How well do first-principles methods describe dravite (NaMg3Al6Si6O18(BO3)3(OH)4)?

Density
- calculated, r²SCAN: 3.01 g/cm³
- lab: 3.004 g/cm³ (dravite, X-ray density)
- lab: 3.027 g/cm³ (dravite)